First-principles data

compound  symmetry  theory  bulk modulus B [GPa]
Al3PAs2  C2  MACE-MPA-0 (machine-learned potential)  89
GaAl5NP3As2  Pm  GFN1-xTB (tight binding)  69
Cu3PtY2La2  Pmm2  GGA-PBEsol  71
Sn2ZrS2Se4  Cm  PET-MAD-S 1.6+D3(BJ) (machine-learned potential)  35